First-principles data

With r²SCAN molecular dynamics, we obtain for the recoil ejection of SiBr from the surface of initially bare Si(100), with buckled dimers (p(2×2)), then modified (added Br: 1.7 per nm²) (kick along the outward normal to the group SiBr as a whole, which has 3 Si-Si bonds to the surface and whose Si lies 2.08 Å below the highest atom, 1.18 nm² cell at 0 K, one trajectory after a recoil of 16.93 eV) a maximum attractive force on the departing SiBr of 4.47 eV/Å, a SiBr rise at max. force of 1.12 Å, a polar emission angle of SiBr on clearing the surface of 4 degrees, a translational kinetic energy of SiBr parallel to the surface at the moment of escape of 0.04 eV, an internal kinetic energy of SiBr at the moment of escape of 0.26 eV and a lattice kinetic energy as the departing SiBr clears the slab of 0.40 eV.